Simulation summary

crystal, space group, theory, CIE L*, CIELAB a*, yellowness (b*), C* value in CIELAB color space
Zn2Rh3Mg, P4/mmm, r2SCAN, 74, 1, -4, 4
TiCo2Si, Fm-3m, r2SCAN, 74, -1, -9, 9
Ni4La2GeP3, P4mm, r2SCAN, 74, 7, 8, 10
SrSc4Al5, P4/mmm, r2SCAN, 81, -2, 2, 2
La2ScNiIr2Sn3, Amm2, r2SCAN, 77, 1, 1, 1
Al2Pd8Ta, C2/m, r2SCAN, 80, 0.00, -3, 3
Al6VHf, P4/mmm, r2SCAN, 79, -4, 0.00, 4
Sr3Ga2Sn4, C2/m, r2SCAN, 77, 1, -5, 5